Relaxed structures from a DFT study of Os on Ta's site at the 1/2⟨111⟩ screw dislocation in Ta (Im-3m)

They can include metastable forms and reference structures, such as a clean host or a free molecule. Learned potentials proposed many of the starting structures, and made any amorphous part.

The defect in the dipole's cell (OsTa404), relaxed in PBEsol with the first 222 atoms held:
405
Lattice="20.1175 -20.9409 1.3583 20.1175 20.9409 -1.3583 0 0 8.5265" pbc="T T T"
Ta 20.804 17.443 -1.094
Ta 27.516 10.471 -0.531
Ta 15.443 8.143 -0.408
Ta 23.479 8.151 -0.363
Ta 15.443 12.799 -0.393
Ta 23.48 12.792 -0.355
Ta 19.458 5.823 -0.274
Ta 19.456 10.471 -0.34
Ta 23.482 3.508 -0.218
Ta 19.46 15.12 -0.248
Ta 19.476 1.164 -0.065
Ta 19.476 19.778 -0.01
Ta 10.098 3.543 0.249
Ta 4.705 -1.177 0.336
Ta 30.21 1.193 0.26
Ta 30.211 5.833 0.265
Ta 36.921 -1.159 0.41
Ta 11.452 -3.509 0.509
Ta 14.115 5.815 0.529
Ta 26.17 8.152 0.489
Ta 14.104 10.471 0.475
Ta 26.17 12.791 0.496
Ta 26.166 3.521 0.641
Ta 18.118 8.146 0.607
Ta 22.138 10.472 0.596
Ta 18.118 12.797 0.62
Ta 8.746 1.156 0.714
Ta 32.955 1.214 0.72
Ta 22.137 5.828 0.661
Ta 22.138 15.115 0.682
Ta 31.557 -5.825 0.795
Ta 18.129 3.491 0.756
Ta 18.13 17.451 0.797
Ta 7.401 -5.836 0.891
Ta 14.124 1.143 0.868
Ta 22.152 1.173 0.875
Ta 3.366 -3.504 1.169
Ta 35.57 -3.484 1.158
Ta 7.351 -1.213 1.179
Ta 31.56 -1.156 1.185
Ta 28.863 8.154 1.301
Ta 28.854 3.51 1.389
Ta 12.771 8.145 1.365
Ta 12.771 12.797 1.38
Ta 12.771 3.489 1.484
Ta 24.823 5.833 1.543
Ta 16.779 10.472 1.513
Ta 24.824 10.471 1.48
Ta 10.095 -5.832 1.634
Ta 30.208 -3.543 1.65
Ta 10.096 -1.192 1.639
Ta 16.785 5.818 1.579
Ta 20.797 8.15 1.568
Ta 20.796 12.794 1.581
Ta 16.786 15.125 1.607
Ta 24.825 15.109 1.56
Ta 20.803 3.499 1.711
Ta 20.804 17.443 1.748
Ta 16.803 1.158 1.829
Ta 24.821 1.179 1.782
Ta 34.231 -5.815 1.916
Ta 6.049 -3.521 2.023
Ta 31.567 3.509 1.977
Ta 12.84 -1.213 2.105
Ta 28.862 -1.151 2.151
Ta 11.442 5.825 2.249
Ta 2.035 -1.172 2.281
Ta 34.24 -1.143 2.297
Ta 27.516 10.471 2.311
Ta 27.517 5.838 2.362
Ta 15.443 8.143 2.435
Ta 15.443 12.799 2.449
Ta 23.479 8.151 2.48
Ta 19.456 10.471 2.502
Ta 23.48 12.792 2.488
Ta 11.444 1.152 2.59
Ta 27.466 1.213 2.636
Ta 15.453 3.483 2.594
Ta 23.482 3.508 2.624
Ta 19.458 5.823 2.568
Ta 19.46 15.12 2.594
Ta 8.746 -8.153 2.663
Ta 8.739 -3.509 2.764
Ta 19.476 1.164 2.777
Ta 19.476 19.778 2.833
Ta 32.885 -3.49 2.888
Ta 30.21 1.193 3.102
Ta 10.098 3.543 3.091
Ta 30.211 5.833 3.107
Ta 4.705 -1.177 3.178
Ta 36.921 -1.159 3.252
Ta 26.17 8.152 3.331
Ta 14.104 10.471 3.317
Ta 26.17 12.791 3.339
Ta 11.452 -3.509 3.352
Ta 14.115 5.815 3.371
Ta 18.118 8.146 3.449
Ta 22.138 10.472 3.438
Ta 26.166 3.521 3.483
Ta 22.137 5.828 3.503
Ta 18.118 12.796 3.462
Ta 22.138 15.115 3.524
Ta 31.557 -5.825 3.637
Ta 8.746 1.156 3.556
Ta 32.955 1.214 3.562
Ta 18.129 3.491 3.598
Ta 18.13 17.451 3.639
Ta 7.401 -5.836 3.733
Ta 14.124 1.143 3.71
Ta 22.152 1.173 3.717
Ta 3.366 -3.504 4.011
Ta 35.569 -3.484 4
Ta 7.351 -1.213 4.021
Ta 31.56 -1.156 4.027
Ta 28.863 8.154 4.143
Ta 28.854 3.51 4.232
Ta 12.771 8.145 4.207
Ta 12.771 12.797 4.222
Ta 12.771 3.489 4.326
Ta 24.824 10.471 4.322
Ta 16.785 5.818 4.422
Ta 24.823 5.833 4.386
Ta 20.797 8.15 4.41
Ta 16.779 10.472 4.355
Ta 20.796 12.794 4.423
Ta 16.786 15.125 4.449
Ta 24.825 15.109 4.402
Ta 10.095 -5.832 4.476
Ta 30.208 -3.543 4.492
Ta 10.096 -1.192 4.481
Ta 24.821 1.179 4.624
Ta 20.803 3.499 4.553
Ta 20.804 17.443 4.59
Ta 16.803 1.158 4.671
Ta 34.231 -5.815 4.759
Ta 31.567 3.509 4.819
Ta 6.049 -3.521 4.865
Ta 12.84 -1.213 4.947
Ta 28.862 -1.152 4.993
Ta 2.035 -1.172 5.123
Ta 34.24 -1.143 5.139
Ta 11.441 5.825 5.091
Ta 27.517 5.837 5.204
Ta 27.516 10.471 5.153
Ta 15.443 8.143 5.277
Ta 23.479 8.151 5.322
Ta 19.456 10.471 5.344
Ta 15.443 12.799 5.292
Ta 23.48 12.792 5.33
Ta 11.444 1.152 5.432
Ta 15.453 3.483 5.436
Ta 19.458 5.823 5.41
Ta 19.46 15.12 5.436
Ta 8.746 -8.153 5.505
Ta 27.466 1.213 5.478
Ta 23.482 3.508 5.466
Ta 8.739 -3.509 5.606
Ta 19.476 1.164 5.619
Ta 32.885 -3.489 5.73
Ta 19.476 19.778 5.675
Ta 30.21 1.193 5.944
Ta 10.098 3.543 5.934
Ta 30.211 5.833 5.949
Ta 4.705 -1.177 6.02
Ta 36.921 -1.159 6.094
Ta 11.452 -3.509 6.194
Ta 14.115 5.815 6.213
Ta 26.17 8.152 6.173
Ta 14.104 10.471 6.159
Ta 26.17 12.791 6.181
Ta 26.166 3.521 6.325
Ta 22.137 5.828 6.345
Ta 18.118 8.146 6.291
Ta 22.138 10.472 6.28
Ta 18.118 12.796 6.304
Ta 8.746 1.156 6.398
Ta 32.955 1.214 6.405
Ta 18.129 3.491 6.441
Ta 22.138 15.115 6.365
Ta 31.557 -5.825 6.479
Ta 18.13 17.451 6.481
Ta 7.401 -5.836 6.575
Ta 14.124 1.143 6.553
Ta 22.152 1.173 6.559
Ta 35.569 -3.484 6.842
Ta 3.366 -3.504 6.854
Ta 7.351 -1.213 6.863
Ta 31.56 -1.156 6.869
Ta 12.771 8.145 7.049
Ta 28.863 8.154 6.985
Ta 28.854 3.51 7.073
Ta 12.771 12.797 7.063
Ta 12.771 3.489 7.168
Ta 24.823 5.833 7.227
Ta 16.779 10.472 7.197
Ta 24.824 10.471 7.163
Ta 24.825 15.109 7.244
Ta 10.095 -5.832 7.318
Ta 30.208 -3.543 7.334
Ta 10.096 -1.192 7.323
Ta 16.785 5.818 7.263
Ta 20.797 8.15 7.252
Ta 20.796 12.794 7.264
Ta 16.786 15.125 7.291
Ta 20.803 3.499 7.395
Ta 16.803 1.158 7.513
Ta 24.821 1.179 7.466
Ta 34.231 -5.815 7.6
Ta 6.049 -3.521 7.707
Ta 31.567 3.509 7.661
Ta 12.839 -1.213 7.789
Ta 28.862 -1.152 7.835
Ta 11.442 5.825 7.933
Ta 2.035 -1.172 7.965
Ta 34.24 -1.143 7.981
Ta 27.517 5.838 8.046
Ta 8.746 -8.153 8.347
Ta 11.444 1.152 8.274
Ta 27.466 1.213 8.32
Ta 15.453 3.483 8.277
Ta 8.739 -3.509 8.448
Ta 32.885 -3.489 8.572
Ta 11.429 10.471 -0.602
Ta 34.258 3.522 -0.125
Ta 6.072 5.818 -0.014
Ta 15.486 -1.181 0.116
Ta 10.093 8.146 0.262
Ta 27.535 -3.49 0.415
Ta 27.53 -8.145 0.531
Ta 11.443 -8.153 0.599
Ta 4.734 3.49 0.744
Ta 18.155 -1.173 1.023
Ta 26.181 -1.144 1.032
Ta 32.908 5.839 1.009
Ta 22.175 -3.494 1.146
Ta 8.747 5.827 1.104
Ta 18.167 -15.112 1.211
Ta 18.169 -5.829 1.231
Ta 22.181 -12.783 1.286
Ta 18.182 -10.471 1.309
Ta 22.181 -8.157 1.298
Ta 14.141 -3.521 1.258
Ta 14.138 -12.788 1.406
Ta 26.201 -10.47 1.414
Ta 14.138 -8.152 1.414
Ta 26.189 -5.818 1.373
Ta 3.384 1.162 1.49
Ta 10.096 -10.47 1.63
Ta 30.21 -8.145 1.635
Ta 35.602 1.18 1.562
Ta 20.83 -19.773 1.909
Ta 7.42 3.492 1.854
Ta 20.83 -1.167 1.965
Ta 16.823 -17.435 2.084
Ta 20.846 -15.108 2.148
Ta 16.824 -3.508 2.113
Ta 31.563 8.155 2.079
Ta 20.848 -5.833 2.174
Ta 24.85 -3.488 2.15
Ta 11.428 10.471 2.24
Ta 16.833 -12.783 2.254
Ta 24.853 -12.794 2.293
Ta 20.849 -10.47 2.283
Ta 16.835 -8.159 2.262
Ta 24.852 -8.147 2.307
Ta 12.796 -10.47 2.433
Ta 12.791 -5.838 2.38
Ta 6.065 1.145 2.444
Ta 28.875 -10.47 2.496
Ta 28.862 -5.826 2.493
Ta 38.273 1.175 2.459
Ta 34.259 3.524 2.718
Ta 6.07 5.82 2.826
Ta 23.502 -1.159 2.913
Ta 19.502 -17.433 2.992
Ta 19.503 -3.507 3.029
Ta 15.486 -1.181 2.959
Ta 23.511 -15.109 3.145
Ta 19.504 -12.801 3.147
Ta 10.091 8.146 3.104
Ta 15.488 -15.103 3.18
Ta 23.536 -10.47 3.213
Ta 19.505 -8.141 3.159
Ta 15.489 -5.838 3.196
Ta 23.513 -5.832 3.171
Ta 15.498 -10.47 3.27
Ta 27.533 -3.49 3.258
Ta 27.528 -12.793 3.36
Ta 11.445 -8.154 3.441
Ta 27.527 -8.148 3.375
Ta 4.734 3.491 3.587
Ta 32.909 5.839 3.85
Ta 22.174 -17.441 3.946
Ta 18.156 -1.175 3.866
Ta 26.181 -1.144 3.873
Ta 8.746 5.828 3.945
Ta 22.176 -3.498 3.987
Ta 18.173 -15.104 4.059
Ta 22.161 -12.745 4.139
Ta 18.174 -5.838 4.079
Ta 14.143 -3.523 4.1
Ta 14.143 -12.787 4.246
Ta 18.226 -10.47 4.163
Ta 22.161 -8.196 4.151
Ta 26.186 -5.819 4.213
Ta 26.191 -10.471 4.264
Ta 14.143 -8.154 4.254
Ta 3.384 1.163 4.332
Ta 35.602 1.18 4.404
Ta 10.096 -10.47 4.472
Ta 30.208 -8.146 4.477
Ta 7.419 3.493 4.695
Ta 20.83 -19.772 4.751
Ta 20.83 -1.168 4.807
Ta 16.826 -17.431 4.927
Ta 31.563 8.154 4.921
Ta 20.847 -15.1 4.99
Ta 20.848 -5.841 5.016
Ta 16.827 -3.512 4.957
Ta 24.851 -3.488 4.993
Ta 16.842 -12.781 5.096
Ta 24.848 -12.789 5.134
Os 20.846 -10.47 5.083
Ta 16.843 -8.16 5.104
Ta 24.847 -8.152 5.148
Ta 11.428 10.471 5.083
Ta 12.793 -5.839 5.221
Ta 12.795 -10.47 5.275
Ta 28.868 -10.47 5.338
Ta 28.861 -5.827 5.334
Ta 6.065 1.145 5.287
Ta 38.272 1.176 5.301
Ta 34.26 3.523 5.559
Ta 6.068 5.82 5.668
Ta 19.503 -17.434 5.835
Ta 15.486 -1.18 5.801
Ta 23.501 -1.161 5.755
Ta 19.503 -3.507 5.871
Ta 10.093 8.147 5.946
Ta 15.487 -15.103 6.022
Ta 23.514 -15.114 5.979
Ta 19.539 -12.743 5.987
Ta 19.539 -8.2 5.999
Ta 15.489 -5.838 6.038
Ta 23.515 -5.828 6.005
Ta 15.493 -10.47 6.105
Ta 23.47 -10.471 6.051
Ta 27.533 -3.491 6.099
Ta 27.528 -12.794 6.202
Ta 27.527 -8.147 6.217
Ta 11.445 -8.153 6.283
Ta 4.736 3.486 6.429
Ta 18.155 -1.175 6.707
Ta 26.181 -1.144 6.716
Ta 32.908 5.838 6.691
Ta 22.175 -17.442 6.788
Ta 22.175 -3.498 6.829
Ta 8.746 5.828 6.787
Ta 18.175 -15.1 6.894
Ta 18.177 -5.842 6.914
Ta 14.143 -3.522 6.941
Ta 22.193 -12.803 6.978
Ta 18.157 -10.471 7.003
Ta 22.193 -8.138 6.989
Ta 14.143 -12.786 7.088
Ta 26.184 -10.47 7.097
Ta 14.142 -8.155 7.096
Ta 26.184 -5.819 7.055
Ta 3.384 1.161 7.174
Ta 35.602 1.18 7.246
Ta 10.096 -10.47 7.314
Ta 30.209 -8.146 7.319
Ta 7.421 3.491 7.538
Ta 20.829 -19.774 7.592
Ta 20.829 -1.167 7.648
Ta 16.826 -17.43 7.77
Ta 20.843 -15.107 7.832
Ta 16.827 -3.513 7.799
Ta 24.852 -3.483 7.835
Ta 31.56 8.154 7.763
Ta 16.835 -12.787 7.938
Ta 20.846 -10.471 7.882
Ta 16.837 -8.155 7.946
Ta 20.845 -5.834 7.857
Ta 24.853 -12.793 7.975
Ta 24.853 -8.149 7.99
Ta 12.789 -10.47 8.119
Ta 12.792 -5.838 8.063
Ta 6.064 1.145 8.129
Ta 38.272 1.173 8.144
Ta 28.869 -10.47 8.181
Ta 28.862 -5.827 8.176
Ta 23.501 -1.159 8.597
Ta 19.502 -17.438 8.675
Ta 19.503 -3.503 8.711
Ta 23.519 -15.123 8.828
Ta 19.515 -12.78 8.84
Ta 15.483 -15.106 8.862
Ta 23.512 -10.471 8.904
Ta 19.515 -8.161 8.852
Ta 15.485 -5.835 8.879
Ta 23.52 -5.819 8.854
Ta 27.531 -12.796 9.043
Ta 15.482 -10.47 8.954
Ta 22.174 -17.446 9.632
